Simulation summary

- Zr2Ni3AuAl2 [P3m1]: r²SCAN bare intraband plasma frequency ħω_p 3.35 eV, lowest principal unscreened plasma frequency 1.71 eV, first (lowest) plasmon energy 15.04 eV, solar energy absorption of an opaque layer 49 %, fraction of daylight transmitted by a 10-nm-thick film 23 %, spectral width of the hyperbolic regime 0.00 eV
- Mg-Sn compound Mg₅Sn₃ [Cmmm]: r²SCAN bare intraband plasma frequency ħω_p 4.57 eV, lowest principal unscreened plasma frequency 3.95 eV, first (lowest) plasmon energy 12.67 eV, −Re(ε)/Im(ε) at a wavelength of 633 nm 0.30, solar energy absorption of an opaque layer 33 %, fraction of daylight transmitted by a 10-nm-thick film 12 %
- Sc2Pt2Al3Ge [Cm]: r²SCAN bare intraband plasma frequency ħω_p 3.49 eV, lowest principal unscreened plasma frequency 2.37 eV, first (lowest) plasmon energy 16.66 eV, solar energy absorption of an opaque layer 46 %, fraction of daylight transmitted by a 10-nm-thick film 23 %, spectral width of the hyperbolic regime 0.00 eV
- Ge₃Te₄ [R3̄m]: r²SCAN+rVV10 bare intraband plasma frequency ħω_p 4.31 eV, lowest principal unscreened plasma frequency 3.44 eV, solar energy absorption of an opaque layer 44 %, fraction of daylight transmitted by a 10-nm-thick film 14 %, interband ε_2 averaged over 800–2500 nm 17
- PSiTa₄ [P4/mcc]: r²SCAN bare intraband plasma frequency ħω_p 3.93 eV, lowest principal unscreened plasma frequency 3.76 eV, first (lowest) plasmon energy 21.54 eV, solar energy absorption of an opaque layer 44 %, fraction of daylight transmitted by a 10-nm-thick film 20 %, spectral width of the hyperbolic regime 0.00 eV
- Y-Ni compound Y₃Ni₄ [Cmcm]: r²SCAN bare intraband plasma frequency ħω_p 2.49 eV, lowest principal unscreened plasma frequency 1.47 eV, first (lowest) plasmon energy 13.13 eV, −Re(ε)/Im(ε) at a wavelength of 633 nm 0.13, solar energy absorption of an opaque layer 39 %, fraction of daylight transmitted by a 10-nm-thick film 23 %
- Ta5Cu [Cmmm]: r²SCAN bare intraband plasma frequency ħω_p 5.16 eV, lowest principal unscreened plasma frequency 4.61 eV, first (lowest) plasmon energy 21.24 eV, −Re(ε)/Im(ε) at a wavelength of 633 nm 0.36, solar energy absorption of an opaque layer 35 %, fraction of daylight transmitted by a 10-nm-thick film 24 %
- Y2MgC [P63/mmc]: r²SCAN bare intraband plasma frequency ħω_p 1.77 eV, lowest principal unscreened plasma frequency 1.34 eV, first (lowest) plasmon energy 12.30 eV, solar energy absorption of an opaque layer 48 %, fraction of daylight transmitted by a 10-nm-thick film 41 %, spectral width of the hyperbolic regime 0.00 eV
- Mg-Zn compound Mg₇Zn₃ [C2/m]: r²SCAN bare intraband plasma frequency ħω_p 6.94 eV, lowest principal unscreened plasma frequency 6.57 eV, first (lowest) plasmon energy 11.40 eV, −Re(ε)/Im(ε) at a wavelength of 633 nm 1.8, solar energy absorption of an opaque layer 14 %, fraction of daylight transmitted by a 10-nm-thick film 18 %
- Y-Sc-Pt compound Y₃ScPt₁₂ [P4/mmm]: r²SCAN bare intraband plasma frequency ħω_p 4.40 eV, lowest principal unscreened plasma frequency 3.98 eV, first (lowest) plasmon energy 12.74 eV, solar energy absorption of an opaque layer 44 %, fraction of daylight transmitted by a 10-nm-thick film 11 %, spectral width of the hyperbolic regime 0.00 eV
- Sr-Pd-Ag compound SrPd₃Ag₂ [P6/mmm]: r²SCAN bare intraband plasma frequency ħω_p 4.36 eV, lowest principal unscreened plasma frequency 4.11 eV, first (lowest) plasmon energy 5.29 eV, −Re(ε)/Im(ε) at a wavelength of 633 nm 0.31, solar energy absorption of an opaque layer 42 %, fraction of daylight transmitted by a 10-nm-thick film 28 %
- V-Fe-Zn compound VFeZn [I4mm]: r²SCAN bare intraband plasma frequency ħω_p 3.36 eV, lowest principal unscreened plasma frequency 2.57 eV, first (lowest) plasmon energy 14.77 eV, solar energy absorption of an opaque layer 45 %, fraction of daylight transmitted by a 10-nm-thick film 18 %, spectral width of the hyperbolic regime 0.04 eV
- Ca₂Pt₄InGe₃ (calcium platinum indium germanide) [P4̄m2]: r²SCAN bare intraband plasma frequency ħω_p 4.64 eV, lowest principal unscreened plasma frequency 3.08 eV, first (lowest) plasmon energy 14.17 eV, −Re(ε)/Im(ε) at a wavelength of 633 nm 0.64, solar energy absorption of an opaque layer 36 %, fraction of daylight transmitted by a 10-nm-thick film 37 %
- Sr2Zn5Ga3 [P-4m2]: r²SCAN bare intraband plasma frequency ħω_p 5.48 eV, lowest principal unscreened plasma frequency 4.76 eV, first (lowest) plasmon energy 11.95 eV, −Re(ε)/Im(ε) at a wavelength of 633 nm 0.21, solar energy absorption of an opaque layer 34 %, fraction of daylight transmitted by a 10-nm-thick film 24 %
- Sr-Ag-Zn-Sn compound SrAgZn₂Sn [Imm2]: r²SCAN bare intraband plasma frequency ħω_p 5.30 eV, lowest principal unscreened plasma frequency 4.73 eV, first (lowest) plasmon energy 11.34 eV, −Re(ε)/Im(ε) at a wavelength of 633 nm 0.23, solar energy absorption of an opaque layer 40 %, fraction of daylight transmitted by a 10-nm-thick film 29 %
- Ac2AuO2 [I4/mmm]: r²SCAN bare intraband plasma frequency ħω_p 3.27 eV, lowest principal unscreened plasma frequency 1.27 eV, first (lowest) plasmon energy 1.75 eV, spectral width of the transmission window above the plasmon 0.73 eV, solar energy absorption of an opaque layer 66 %, fraction of daylight transmitted by a 10-nm-thick film 93 %
- Pd-Cu-Au compound Pd₄Cu₃Au₂ [C2/m]: r²SCAN bare intraband plasma frequency ħω_p 5.14 eV, lowest principal unscreened plasma frequency 4.86 eV, −Re(ε)/Im(ε) at a wavelength of 633 nm 0.50, solar energy absorption of an opaque layer 34 %, fraction of daylight transmitted by a 10-nm-thick film 28 %, spectral width of the hyperbolic regime 0.00 eV
- Y4Rh2InGe4 [C2/m]: r²SCAN bare intraband plasma frequency ħω_p 2.43 eV, lowest principal unscreened plasma frequency 1.99 eV, first (lowest) plasmon energy 15.06 eV, solar energy absorption of an opaque layer 49 %, fraction of daylight transmitted by a 10-nm-thick film 24 %, spectral width of the hyperbolic regime 0.00 eV
- Ti-Ga compound TiGa₂ [I4₁/amd]: r²SCAN bare intraband plasma frequency ħω_p 3.52 eV, lowest principal unscreened plasma frequency 2.93 eV, first (lowest) plasmon energy 15.41 eV, solar energy absorption of an opaque layer 44 %, fraction of daylight transmitted by a 10-nm-thick film 22 %, spectral width of the hyperbolic regime 0.00 eV
- Ni-Cu-Al compound Ni₄Cu₉Al₁₁ [Cmmm]: r²SCAN bare intraband plasma frequency ħω_p 4.49 eV, lowest principal unscreened plasma frequency 3.89 eV, first (lowest) plasmon energy 17.11 eV, −Re(ε)/Im(ε) at a wavelength of 633 nm 0.17, solar energy absorption of an opaque layer 34 %, fraction of daylight transmitted by a 10-nm-thick film 14 %
- Ba-Au-Ga compound Ba₂Au₇Ga [P4̄m2]: r²SCAN bare intraband plasma frequency ħω_p 4.13 eV, lowest principal unscreened plasma frequency 2.70 eV, first (lowest) plasmon energy 19.40 eV, −Re(ε)/Im(ε) at a wavelength of 633 nm 0.32, solar energy absorption of an opaque layer 40 %, fraction of daylight transmitted by a 10-nm-thick film 33 %
- CSSeTa₂ [P3m1]: r²SCAN+rVV10 bare intraband plasma frequency ħω_p 3.47 eV, lowest principal unscreened plasma frequency 0.77 eV, first (lowest) plasmon energy 7.39 eV, solar energy absorption of an opaque layer 51 %, fraction of daylight transmitted by a 10-nm-thick film 52 %, spectral width of the hyperbolic regime 0.69 eV
- Sc₂ZrNbO (scandium zirconium niobium oxide) [P4/mmm]: r²SCAN bare intraband plasma frequency ħω_p 3.99 eV, lowest principal unscreened plasma frequency 3.41 eV, first (lowest) plasmon energy 8.99 eV, −Re(ε)/Im(ε) at a wavelength of 633 nm 0.19, solar energy absorption of an opaque layer 40 %, fraction of daylight transmitted by a 10-nm-thick film 24 %
- Ge₃SSc₈Te₄ [R3̄m]: r²SCAN bare intraband plasma frequency ħω_p 3.07 eV, lowest principal unscreened plasma frequency 2.56 eV, first (lowest) plasmon energy 16.71 eV, solar energy absorption of an opaque layer 59 %, fraction of daylight transmitted by a 10-nm-thick film 38 %, spectral width of the hyperbolic regime 0.00 eV
- Sc₅Zr₃N₈ (scandium zirconium nitride) [R3̄m]: r²SCAN bare intraband plasma frequency ħω_p 5.86 eV, first (lowest) plasmon energy 2.12 eV, spectral width of the transmission window above the plasmon 0.63 eV, −Re(ε)/Im(ε) at a wavelength of 633 nm 2.3, solar energy absorption of an opaque layer 37 %, fraction of daylight transmitted by a 10-nm-thick film 94 %
- Dy-Ni-Zn compound DyNiZn [P6̄2m]: r²SCAN bare intraband plasma frequency ħω_p 3.89 eV, lowest principal unscreened plasma frequency 3.31 eV, first (lowest) plasmon energy 14.45 eV, −Re(ε)/Im(ε) at a wavelength of 633 nm 0.23, solar energy absorption of an opaque layer 36 %, fraction of daylight transmitted by a 10-nm-thick film 25 %
- Nb₃CoAl₃Si₂ (niobium cobalt aluminum silicide) [P6̄2m]: r²SCAN bare intraband plasma frequency ħω_p 2.67 eV, lowest principal unscreened plasma frequency 2.36 eV, first (lowest) plasmon energy 19.24 eV, −Re(ε)/Im(ε) at a wavelength of 633 nm 0.18, solar energy absorption of an opaque layer 43 %, fraction of daylight transmitted by a 10-nm-thick film 21 %
- Sc-Hf-Rh compound ScHfRh [P4/nmm]: r²SCAN bare intraband plasma frequency ħω_p 3.64 eV, lowest principal unscreened plasma frequency 2.73 eV, first (lowest) plasmon energy 13.22 eV, solar energy absorption of an opaque layer 45 %, fraction of daylight transmitted by a 10-nm-thick film 26 %, spectral width of the hyperbolic regime 0.00 eV
- Au2CuGa [P4/mmm]: r²SCAN bare intraband plasma frequency ħω_p 8.16 eV, lowest principal unscreened plasma frequency 7.97 eV, first (lowest) plasmon energy 12.13 eV, −Re(ε)/Im(ε) at a wavelength of 633 nm 1.0, solar energy absorption of an opaque layer 25 %, fraction of daylight transmitted by a 10-nm-thick film 31 %
- Hf-Pd-Au compound HfPd₆Au₂ [P4₂/mnm]: r²SCAN bare intraband plasma frequency ħω_p 4.72 eV, lowest principal unscreened plasma frequency 3.87 eV, −Re(ε)/Im(ε) at a wavelength of 633 nm 0.11, solar energy absorption of an opaque layer 40 %, fraction of daylight transmitted by a 10-nm-thick film 24 %, spectral width of the hyperbolic regime 0.00 eV
- Ca-Pt-Bi compound CaPt₂Bi₂ [P2₁/m]: r²SCAN+rVV10 bare intraband plasma frequency ħω_p 3.93 eV, lowest principal unscreened plasma frequency 2.34 eV, first (lowest) plasmon energy 11.63 eV, −Re(ε)/Im(ε) at a wavelength of 633 nm 0.13, solar energy absorption of an opaque layer 44 %, fraction of daylight transmitted by a 10-nm-thick film 32 %
- Zr₂AlB₂ (zirconium aluminum boride) [Cmmm]: r²SCAN bare intraband plasma frequency ħω_p 3.76 eV, lowest principal unscreened plasma frequency 3.17 eV, first (lowest) plasmon energy 18.67 eV, solar energy absorption of an opaque layer 48 %, fraction of daylight transmitted by a 10-nm-thick film 25 %, spectral width of the hyperbolic regime 0.00 eV